{"formula": "isolated neutral N–Cs diatomic system", "case": "lowest unrestricted SCF solution located", "xc": "scalar-relativistic r2SCAN", "expectation value of S² (0.2 Å apart)": 2.00, "expectation value of S² (0.25 Å apart)": 2.00, "expectation value of S² (0.3 Å apart)": 0.00, "expectation value of S² (0.35 Å apart)": 0.00, "expectation value of S² (0.4 Å apart)": 0.00, "expectation value of S² (0.45 Å apart)": 0.00}